DFT results

At the r2SCAN level, Au6 Ga1 Mg2 (P42/mnm, #136) shows a resistivity–mean free path product along the worst axis of 17.8 ×10⁻¹⁶ Ω m².